First-principles data

V10Co intermetallic (C2/m) by HSE06 → computed band gap 0.00 eV
Cs2PbTe2 (cesium lead telluride) (C2/c), In substitutional on Pb (In_Pb), substitution level 1/6 by HISS → computed largest E_g near the Fermi energy 0.881 eV, computed electronic gap between occupied and empty levels 0.644 eV, total spin magnetic moment of the cell 1 μB, largest atomic spin magnetic moment 0.217 μB
Rh3CuGa4 intermetallic (C2/m) by HSE12s → density of states N(E) averaged over approximately E_F ± 0.4 eV 0.210 states/eV per atom
Zr3Ru3Ge2Si (P-62m) by r2SCAN+SOC → cell volume per atom 16.2 Å³/atom